Crystal	Case	Theory	Remark	log10 of the rate constant (s⁻¹) from the adsorbed state at 25 °C	log10 of the rate constant (s⁻¹) from the adsorbed state at 250 °C	log10 of the rate constant (s⁻¹) from the adsorbed state at 600 °C
OH-covered amorphous SiO2 (4.1 nm⁻²)	etch step (*O)2SiF2 + HF(g) + NH3(g) → (*O)SiF3 + *OH + NH3(g) (HF breaking the Si-O back bond, with NH3 as the proton's relay; once the site has reacted with 1 HF), four-coordinate silicon site, initial bond distances 1.57 and 1.57 Å to fluorine, 1.61 and 1.61 Å to oxygen, 1.45 nm² cell	transition-state theory on rev-vdW-DF2//r²SCAN+rVV10	r2SCAN+rVV10 missed its lab check on barriers; one patch of a glass that a learned potential made; one site of one small amorphous model; the products lie above the transition state; the surface is metastable, as it has a lower form	0.0	5.6	8.5